Relaxed structures from a DFT study of the reaction O-AlMe2* + H2O2 → O-AlMe(OOH)* + CH4 (co-reactant's ligand exchange; following O-H* + AlMe3 → O-AlMe2* + CH4; the grafted Al is bonded to one O and one OH of the surface) on α-cristobalite SiO2(101) with 4.9 single silanols per nm²

They can include metastable forms, forms that only their symmetry keeps from distorting, and reference structures, such as a clean host or a free molecule. Many lattices were held, and may come from another functional. Learned potentials proposed many of the starting structures, and made any amorphous part.

A slab (1 Al, 2 C, 23 H, 66 O and 32 Si atoms), relaxed in r2SCAN+rVV10 with the first 40 atoms held:
124
Lattice="12.8567 0 0 -2.0524 12.6918 0 0 0 25" pbc="T T F"
H 7.08 2.814 6
H 3.353 5.987 6
H -0.375 9.16 6
H 8.755 12.333 6
H 1.73 0.184 6.474
H 10.859 3.357 6.474
H 7.132 6.53 6.474
H 3.405 9.703 6.474
O 5.86 1.102 7.332
O 2.133 4.275 7.332
O 11.262 7.448 7.332
O 7.535 10.621 7.332
Si 6.589 2.542 7.355
Si 2.862 5.715 7.355
Si -0.866 8.888 7.355
Si 8.264 12.061 7.355
Si 2.254 0.294 7.843
O 9.266 0.518 7.774
Si 11.383 3.467 7.843
O 5.539 3.691 7.774
Si 7.656 6.64 7.843
O 1.812 6.864 7.774
Si 3.929 9.813 7.843
O 10.942 10.037 7.774
O 0 2.816 7.898
O 9.129 5.989 7.898
O 5.402 9.162 7.898
O 1.675 12.335 7.898
Si 5.232 0.017 8.345
O 2.383 1.84 8.29
Si 1.505 3.19 8.345
O 11.512 5.013 8.29
Si 10.634 6.363 8.345
O 7.785 8.186 8.29
Si 6.907 9.536 8.345
O 4.058 11.358 8.29
O 7.806 2.577 8.414
O 4.078 5.75 8.414
O 0.351 8.923 8.414
O 9.48 12.096 8.414
Si 9.11 1.723 8.844
O 10.409 2.68 8.866
Si 5.378 4.89 8.853
O 6.678 5.85 8.867
Si 1.652 8.064 8.858
O 2.955 9.02 8.865
Si 10.775 11.237 8.85
O -0.774 12.188 8.867
O 5.269 0.65 9.832
O 1.529 3.841 9.82
O 10.657 7.021 9.817
O 6.899 10.162 9.835
O 8.947 1.14 10.342
O 5.196 4.287 10.342
O 10.512 10.666 10.336
O 1.488 7.478 10.356
O 0.105 2.172 11.245
O 9.149 5.402 11.219
O 1.736 11.691 11.225
Si 4.579 0.402 11.27
Si 0.871 3.6 11.27
Si 9.972 6.795 11.254
Si 6.257 9.969 11.299
O 5.452 8.566 11.356
O 3.58 1.628 11.597
O -0.156 4.799 11.608
O 8.972 8.018 11.588
O 5.269 11.205 11.634
Si 11.061 10.857 11.848
Si 9.453 1.417 11.855
Si 5.672 4.508 11.875
Si 1.925 7.723 11.901
O -0.339 10.194 11.964
O 10.899 0.775 12.148
O 7.15 3.912 12.137
O 9.574 2.989 12.179
O 5.776 6.085 12.202
O 3.392 7.108 12.208
O -1.644 12.42 12.226
O 2.031 9.287 12.253
O 5.735 0.421 12.417
Si 12.46 1.118 12.378
O 2.039 3.626 12.391
Si 8.691 4.332 12.353
O 11.126 6.784 12.387
Si 4.947 7.449 12.421
O 7.438 10.01 12.404
Si 1.167 10.659 12.356
Si -0.403 5.931 12.745
Si 8.749 9.127 12.748
Si 5.072 12.37 12.736
O 8.37 0.694 12.819
Si 3.347 2.743 12.751
O 4.629 3.731 12.839
O 0.864 6.928 12.833
O 10.032 10.102 12.85
O -0.152 1.771 13.848
O 8.934 4.98 13.826
O 1.284 11.356 13.782
O 5.229 7.99 13.944
H 9.847 4.95 14.148
H 0.763 1.751 14.169
O 2.98 2.027 14.165
O -0.776 5.226 14.166
H 6.17 8.082 14.168
O 8.359 8.403 14.156
O 4.931 11.716 14.241
H 3.379 1.172 14.372
H -0.308 4.42 14.41
H 8.837 7.601 14.399
H 3.82 10.67 14.717
H 5.711 11.757 14.803
H 0.278 8.478 15.001
O 3.139 9.988 14.997
H 4.265 8.565 15.415
Al 1.405 10.739 15.436
C 0.245 9.217 15.811
H -0.803 9.527 15.914
O 3.84 9.222 16.01
H 4.562 0.22 16.301
H 0.509 8.689 16.734
C 1.719 12.236 16.656
H 2.874 0.159 16.799
H 2.022 11.905 17.656

A slab (1 Al, 2 C, 23 H, 66 O and 32 Si atoms), relaxed in r2SCAN+rVV10 with the first 40 atoms held:
124
Lattice="12.8567 0 0 -2.0524 12.6918 0 0 0 25" pbc="T T F"
H 7.08 2.814 6
H 3.353 5.987 6
H -0.375 9.16 6
H 8.755 12.333 6
H 1.73 0.184 6.474
H 10.859 3.357 6.474
H 7.132 6.53 6.474
H 3.405 9.703 6.474
O 5.86 1.102 7.332
O 2.133 4.275 7.332
O 11.262 7.448 7.332
O 7.535 10.621 7.332
Si 6.589 2.542 7.355
Si 2.862 5.715 7.355
Si -0.866 8.888 7.355
Si 8.264 12.061 7.355
Si 2.254 0.294 7.843
O 9.266 0.518 7.774
Si 11.383 3.467 7.843
O 5.539 3.691 7.774
Si 7.656 6.64 7.843
O 1.812 6.864 7.774
Si 3.929 9.813 7.843
O 10.942 10.037 7.774
O 0 2.816 7.898
O 9.129 5.989 7.898
O 5.402 9.162 7.898
O 1.675 12.335 7.898
Si 5.232 0.017 8.345
O 2.383 1.84 8.29
Si 1.505 3.19 8.345
O 11.512 5.013 8.29
Si 10.634 6.363 8.345
O 7.785 8.186 8.29
Si 6.907 9.536 8.345
O 4.058 11.358 8.29
O 7.806 2.577 8.414
O 4.078 5.75 8.414
O 0.351 8.923 8.414
O 9.48 12.096 8.414
Si 9.11 1.722 8.849
Si 5.379 4.89 8.848
Si 10.772 11.238 8.849
O 10.409 2.681 8.863
O 6.678 5.85 8.865
Si 1.653 8.064 8.854
O 2.952 9.024 8.867
O -0.773 12.184 8.869
O 5.256 0.617 9.847
O 1.536 3.839 9.821
O 10.682 7.028 9.812
O 6.888 10.178 9.828
O 8.952 1.153 10.348
O 5.199 4.277 10.332
O 10.493 10.671 10.335
O 1.495 7.467 10.352
O 0.128 2.151 11.245
O 9.178 5.393 11.19
Si 9.991 6.791 11.242
Si 4.617 0.426 11.317
Si 0.878 3.586 11.267
O 5.431 8.608 11.347
Si 6.254 10.006 11.301
O 1.725 11.735 11.355
O 3.626 1.673 11.614
O -0.156 4.781 11.603
O 8.983 8.005 11.568
O 5.287 11.242 11.661
Si 5.698 4.539 11.85
Si 11.04 10.844 11.846
Si 9.441 1.421 11.87
Si 1.942 7.695 11.892
O -0.353 10.18 11.927
O 10.898 0.781 12.142
O 7.166 3.928 12.117
O 5.816 6.122 12.127
O 9.594 3 12.19
O 3.412 7.1 12.208
O -1.653 12.401 12.25
Si 8.709 4.339 12.334
O 2.023 9.263 12.257
Si 12.456 1.108 12.378
O 2.041 3.634 12.393
O 11.143 6.778 12.381
Si 4.97 7.468 12.399
O 7.457 10.002 12.382
Si 1.139 10.619 12.367
O 5.759 0.445 12.461
Si 3.381 2.801 12.748
Si -0.394 5.914 12.738
Si 8.744 9.102 12.738
O 8.359 0.736 12.834
O 4.645 3.808 12.838
O 0.877 6.914 12.835
Si 5.093 12.359 12.837
O 10.037 10.07 12.857
O -0.146 1.777 13.844
O 8.932 5.034 13.796
O 5.265 7.959 13.93
O 1.17 11.135 13.891
H 9.835 4.982 14.142
H 6.197 8.139 14.142
O 8.359 8.336 14.126
H 0.768 1.742 14.161
O 3.037 2.116 14.188
O -0.747 5.207 14.165
H 8.697 7.44 14.246
H -0.359 4.341 14.338
O 5.057 11.759 14.318
H 3.635 1.431 14.504
H 4.485 11.003 14.59
O 3.34 9.938 15.115
Al 1.643 10.25 15.277
H 4.264 8.343 15.386
H 5.053 0.033 15.672
O 3.722 8.855 16.023
H 0.107 8.539 16.282
H 1.3 12.587 16.286
C 4.403 0.059 16.549
C 0.464 9.524 16.605
H -0.417 10.15 16.763
H 4.467 1.043 17.015
H 2.689 12.003 17.268
H 0.972 9.383 17.562

A slab (1 Al, 2 C, 23 H, 66 O and 32 Si atoms), relaxed in r2SCAN+rVV10 with the first 40 atoms held:
124
Lattice="12.8567 0 0 -2.0524 12.6918 0 0 0 25" pbc="T T F"
H 7.08 2.814 6
H 3.353 5.987 6
H -0.375 9.16 6
H 8.755 12.333 6
H 1.73 0.184 6.474
H 10.859 3.357 6.474
H 7.132 6.53 6.474
H 3.405 9.703 6.474
O 5.86 1.102 7.332
O 2.133 4.275 7.332
O 11.262 7.448 7.332
O 7.535 10.621 7.332
Si 6.589 2.542 7.355
Si 2.862 5.715 7.355
Si -0.866 8.888 7.355
Si 8.264 12.061 7.355
Si 2.254 0.295 7.843
O 9.267 0.518 7.774
Si 11.383 3.467 7.843
O 5.539 3.691 7.774
Si 7.656 6.64 7.843
O 1.812 6.864 7.774
Si 3.929 9.813 7.843
O 10.941 10.037 7.774
O 0 2.816 7.898
O 9.129 5.989 7.898
O 5.402 9.162 7.898
O 1.675 12.335 7.898
Si 5.232 0.017 8.345
O 2.383 1.84 8.29
Si 1.505 3.19 8.345
O 11.512 5.013 8.29
Si 10.634 6.363 8.345
O 7.785 8.186 8.29
Si 6.907 9.536 8.345
O 4.058 11.358 8.29
O 7.806 2.577 8.414
O 4.078 5.75 8.414
O 0.351 8.923 8.414
O 9.481 12.096 8.414
Si 9.109 1.723 8.845
O 10.408 2.68 8.864
Si 5.378 4.89 8.852
O 6.678 5.85 8.865
Si 1.652 8.064 8.858
O 2.956 9.021 8.865
Si 10.775 11.237 8.851
O -0.774 12.188 8.867
O 5.268 0.648 9.832
O 1.53 3.843 9.819
O 10.663 7.022 9.815
O 6.895 10.162 9.835
O 8.947 1.145 10.345
O 5.194 4.287 10.341
O 10.512 10.666 10.338
O 1.485 7.48 10.356
O 0.117 2.16 11.24
O 9.153 5.394 11.205
Si 9.974 6.789 11.249
O 1.739 11.687 11.229
Si 4.581 0.399 11.271
Si 0.874 3.594 11.267
Si 6.257 9.966 11.301
O 5.45 8.564 11.354
O 3.58 1.625 11.595
O -0.161 4.787 11.606
O 8.97 8.009 11.581
O 5.27 11.201 11.642
Si 9.454 1.42 11.858
Si 5.671 4.509 11.874
Si 1.921 7.719 11.902
Si 11.059 10.849 11.852
O -0.339 10.192 11.966
O 10.901 0.78 12.148
O 7.15 3.914 12.132
O 9.574 2.991 12.189
O 5.775 6.085 12.205
O 3.389 7.106 12.204
O -1.649 12.412 12.238
Si 8.691 4.335 12.348
O 2.027 9.282 12.261
O 5.738 0.421 12.417
Si 12.464 1.115 12.378
O 2.042 3.627 12.387
O 11.125 6.776 12.384
Si 4.943 7.449 12.419
O 7.441 10.003 12.402
Si 1.166 10.657 12.361
Si 3.349 2.741 12.748
Si -0.406 5.92 12.743
Si 8.747 9.113 12.746
Si 5.074 12.37 12.741
O 8.373 0.693 12.822
O 4.63 3.73 12.837
O 0.862 6.916 12.829
O 10.031 10.088 12.851
O -0.145 1.779 13.844
O 8.928 5.003 13.814
O 1.282 11.358 13.786
O 5.22 7.993 13.942
H 9.839 4.971 14.144
O 8.357 8.376 14.148
H 0.77 1.757 14.164
O 2.979 2.022 14.161
O -0.777 5.208 14.161
H 6.16 8.086 14.171
O 4.932 11.723 14.249
H 3.37 1.16 14.358
H -0.345 4.374 14.374
H 8.791 7.539 14.354
H 3.809 10.69 14.738
H 5.698 11.806 14.825
O 3.13 10.003 15.007
H 0.575 8.278 15.188
H 4.254 8.573 15.402
H -0.798 9.356 15.401
Al 1.373 10.711 15.432
C 0.229 9.16 15.739
O 3.828 9.22 16.008
H 4.487 0.169 16.412
C 1.62 12.183 16.698
H 2.77 0.108 16.791
H 0.162 8.874 16.794
H 1.851 11.829 17.709

A slab (1 Al, 2 C, 23 H, 66 O and 32 Si atoms), relaxed in r2SCAN+rVV10 with the first 40 atoms held:
124
Lattice="12.8567 0 0 -2.0524 12.6918 0 0 0 25" pbc="T T F"
H 7.08 2.814 6
H 3.353 5.987 6
H -0.375 9.16 6
H 8.755 12.333 6
H 1.73 0.184 6.474
H 10.859 3.357 6.474
H 7.132 6.53 6.474
H 3.405 9.703 6.474
O 5.86 1.102 7.332
O 2.133 4.275 7.332
O 11.262 7.448 7.332
O 7.535 10.621 7.332
Si 6.589 2.542 7.355
Si 2.862 5.715 7.355
Si -0.866 8.888 7.355
Si 8.264 12.061 7.355
Si 2.254 0.295 7.843
O 9.267 0.518 7.774
Si 11.383 3.467 7.843
O 5.539 3.691 7.774
Si 7.656 6.64 7.843
O 1.812 6.864 7.774
Si 3.929 9.813 7.843
O 10.941 10.037 7.774
O 0 2.816 7.898
O 9.129 5.989 7.898
O 5.402 9.162 7.898
O 1.675 12.335 7.898
Si 5.232 0.017 8.345
O 2.383 1.84 8.29
Si 1.505 3.19 8.345
O 11.512 5.013 8.29
Si 10.634 6.363 8.345
O 7.785 8.186 8.29
Si 6.907 9.536 8.345
O 4.058 11.358 8.29
O 7.806 2.577 8.414
O 4.078 5.75 8.414
O 0.351 8.923 8.414
O 9.481 12.096 8.414
Si 10.776 11.235 8.849
Si 9.107 1.72 8.851
O 10.41 2.675 8.867
Si 5.38 4.894 8.853
O 6.683 5.848 8.865
Si 1.65 8.066 8.855
O 2.956 9.019 8.865
O -0.778 12.193 8.868
O 5.24 0.651 9.834
O 1.514 3.813 9.832
O 10.672 7.016 9.817
O 6.94 10.186 9.819
O 10.532 10.64 10.328
O 8.924 1.145 10.351
O 5.204 4.337 10.363
O 1.46 7.489 10.353
O 9.281 5.298 11.214
O 5.507 8.489 11.209
Si 4.595 0.387 11.293
O 0.109 2.165 11.34
Si 0.881 3.588 11.293
Si 10.012 6.743 11.256
Si 6.283 9.91 11.26
O 1.745 11.678 11.253
O -0.138 4.79 11.634
O 8.954 7.912 11.599
O 5.249 11.099 11.614
O 3.599 1.614 11.665
Si 11.072 10.794 11.845
Si 9.421 1.332 11.881
Si 5.718 4.547 11.888
Si 1.953 7.715 11.883
O -0.315 10.159 11.977
O 10.888 0.695 12.106
O 7.192 3.936 12.11
O 3.426 7.086 12.1
O 9.554 2.891 12.282
O 5.811 6.106 12.296
O 2.074 9.27 12.27
O -1.661 12.357 12.251
O 5.781 0.4 12.399
Si 12.438 1.05 12.386
O 2.074 3.633 12.386
Si 8.742 4.285 12.366
O 11.171 6.794 12.384
Si 4.963 7.48 12.363
O 7.447 9.929 12.382
Si 1.19 10.632 12.382
Si 8.75 9.042 12.747
Si 5.055 12.238 12.746
O 8.369 0.552 12.828
Si 3.402 2.789 12.755
O 4.691 3.744 12.85
Si -0.366 5.941 12.756
O 0.916 6.916 12.842
O 10.04 10.016 12.825
O 8.965 4.994 13.818
O 5.142 8.217 13.808
O 1.298 11.303 13.805
O -0.118 1.688 13.868
H 9.868 4.957 14.165
O -0.743 5.256 14.188
H 6.033 8.192 14.187
O 8.397 8.329 14.166
H 4.759 10.568 14.222
O 4.854 11.531 14.207
O 3.132 2.167 14.254
H 8.732 7.436 14.31
H 2.199 1.931 14.381
H -0.215 4.509 14.485
H 12.667 1.077 14.613
H -1.398 11.857 15.201
H 3.947 1.119 15.252
H 3.873 12.446 15.353
Al 1.112 11.436 15.535
O 4.163 0.362 15.864
H 2.298 9.191 15.892
O 5.603 0.408 16.019
H 1.371 0.577 16.024
C -0.675 12.172 15.965
C 2.023 10.034 16.537
H -1.056 11.822 16.93
H 2.949 10.394 17
H 1.413 9.626 17.349
